First-principles data

B on Si's site with added H near the interface of nitrided SiO2 on 4H-SiC(11-20), 1.9 Å into the 4H-SiC from interface 1 by hybrid DFT (HSE06) (remark: one site in one model; not checked against measurements) -> binding energy (positive if bound) relative to interstitial H 6.8 Å into the 4H-SiC (Fermi level at the VBM of 4H-SiC) 2.28 eV, binding energy (positive if bound) relative to interstitial H 6.8 Å into the 4H-SiC (Fermi level at mid-gap of 4H-SiC) 3.15 eV, binding energy (positive if bound) relative to interstitial H 6.8 Å into the 4H-SiC (Fermi level at the CBM of 4H-SiC) 0.48 eV